trigonal Pt3Cu2Au (P-3m1) by r2SCAN => mean net atomic charge of Pt from Bader analysis -0.26 e, mean net atomic charge of Cu from Bader analysis 0.37 e, mean net atomic charge of Au from Bader analysis 0.04 e
CaY2MgAu4 (R-3m) by r2SCAN => interband contribution to ε_2 at 0.5 eV 104, interband contribution to ε_2 at 0.75 eV 53, interband contribution to ε_2 at 1 eV 24, interband contribution to ε_2 at 1.25 eV 13, interband contribution to ε_2 at 1.5 eV 8.0, interband contribution to ε_2 at 2 eV 5.4
Pd2NbIn (P4/mmm) by r2SCAN => In 5p PDOS per atom integrated over occupied states 2.2, band center ε_5p − E_F of occupied In states -4.14 eV
triclinic MgFeP2O7 (P-1) by r2SCAN+U => hull distance 31 meV atom⁻¹, density ρ 3.32 g/cm³
orthorhombic La2Pd2Ge3 (Cmcm) by r2SCAN => absorption cross section per unit volume of a small sphere in water from 400 to 700 nm 14 μm²/μm³, absorption cross section per unit volume of a small sphere in water from 700 to 1350 nm 5.9 μm²/μm³
NaV2Br6 (C2/m) by r2SCAN+U+rVV10 => worst-axis resistivity scaling figure of merit ρ_0 × λ 573 ×10⁻¹⁶ Ω m², current spin polarization 100 %
BaSrCuGe3 (Fmmm) by r2SCAN => average QTAIM atomic volume of Ba 27.2 Å3, average QTAIM atomic volume of Sr 20.8 Å3, average QTAIM atomic volume of Cu 20.7 Å3, average QTAIM atomic volume of Ge 27.8 Å3
rhombohedral MnNi3 (R-3m) by r2SCAN => normalized volume derivative of the magnetic moment, (V/M)(dM/dV) 0.47, modulus of hydrostatic compression 186 GPa